DFT results

Calculations on the O_{Ge} defect in zinc-blende Ge0.5Si0.5 (ordered supercell, q = -1, 1 unpaired electron, off-site O (interstitial–vacancy-like)) with HSE06 hybrid DFT (remark: from a small supercell, whose images affect the defect strongly) yield an interatomic distance from O to each of its 2 nearest Si among the neighbours of O and of its original site of 1.67 Å, a longitudinal force constant between O and each of the 2 nearest Si atoms neighboring it or its starting site of 17.8 eV/Å², an O–Si distance (3rd to 4th nearest Si among the neighbors of O and of its initial site) of 3.10 Å and an O–Si stretching force constant for the 3rd to 4th nearest Si among the neighbors of O and of its initial site of 0.7 eV/Å².